{"compound": "Mg6LaSc", "space_group": "P4/mmm", "system": "neutral Sc antisite on the La site, 32-atom supercell, referenced to the pure elements", "method": "DFT-r2SCAN", "formation energy [eV]": 0.4}
{"compound": "YCu3P2", "space_group": "P-1", "system": "neutral interstitial Cu, supercell size: 24 atoms", "method": "optPBE-vdW", "density of states within about 0.4 eV of the Fermi level [states/eV per atom]": 0.249}
{"compound": "In7Al28As12S2Sb21", "space_group": "P1", "system": "intermediate defect pair", "method": "DFT-PBEsol", "computed gap between filled and empty levels [eV]": 0.000}
{"compound": "Zr3Hf2TiGe2P", "space_group": "Amm2", "method": "DFT-PBEsol", "density of states within about 0.4 eV of the Fermi level [states/eV per atom]": 0.442, "energy of mixing from Zr3Ti3Ge2P and Zr3Hf3Ge2P in the P-62m structure [meV/atom]": 6.827}
{"compound": "Li2PbGeSe4", "space_group": "I-42m", "method": "revTPSS", "remark": "doubtful: it includes the strain energy of another functional's geometry", "formation energy [eV/atom]": -0.8}
{"compound": "Hf2PdH2", "space_group": "I4/mmm", "method": "DFT-HSE06", "density of states within about 0.4 eV of the Fermi level [states/eV per atom]": 0.503}
{"compound": "CSiGe2", "space_group": "Pmn2_1", "method": "DFT-r2SCAN", "density [g/cm³]": 4.734, "mean distance to the nearest neighbour [Å]": 1.968, "lattice constant a [Å]": 3.563, "lattice constant b [Å]": 5.098, "lattice constant c [Å]": 7.158, "mean distance from Si to its nearest neighbour [Å]": 1.882}
{"compound": "Cd3SnSe4", "space_group": "I-42m", "method": "EV93", "computed widest gap near the Fermi level [eV]": 1.334, "computed gap between filled and empty levels [eV]": 1.334}
{"compound": "Bi3SbTe2 (010) surface", "space_group": "C2/c", "system": "20.9 Å slab", "method": "DFT-PBEsol", "surface energy [J/m2]": 0.3}
{"compound": "Zr2TiS3Se3", "space_group": "Cm", "method": "r²SCAN+rVV10+SOC", "remark": "doubtful", "electron effective mass [m_e]": 0.66}
{"compound": "Ba2AuN", "space_group": "R-3m", "method": "DFT-PBEsol", "shear modulus (Hill average) [GPa]": 18.26, "Young's modulus (Hill average) [GPa]": 47.91, "elastic constant C11 [GPa]": 60.58, "elastic constant C12 [GPa]": 30.60, "elastic constant C13 [GPa]": 30.32}
{"compound": "Cu2HfSe3", "space_group": "P-1", "system": "substitutional I on the Se site (next to 3 Cu and 3 Hf), 1 out of 12", "method": "r²SCAN+rVV10", "substitution energy [eV]": 1.6}
{"compound": "Sc2AsSe", "space_group": "P6_3/mmc", "system": "substitutional Bi on the Sc site, 25% Bi-doped", "method": "LAK", "density of states within about 0.4 eV of the Fermi level [states/eV per atom]": 0.428}
{"compound": "Hg5ZnTe6", "space_group": "P3m1", "method": "DFT-r2SCAN", "lattice constant a [Å]": 4.591, "lattice constant c [Å]": 22.58}
{"compound": "laurionite-type BaHOCl (010) surface", "system": "11.9 Å slab", "method": "DFT-HSE06", "computed smallest direct gap [eV]": 5.687}
{"compound": "Mg3Ga2SnO8", "space_group": "Cm", "system": "neutral interstitial Sn, 28-atom supercell, referenced to the pure elements", "method": "mBEEF", "remark": "doubtful: it includes the strain energy of another functional's geometry", "formation energy [eV]": 7.8}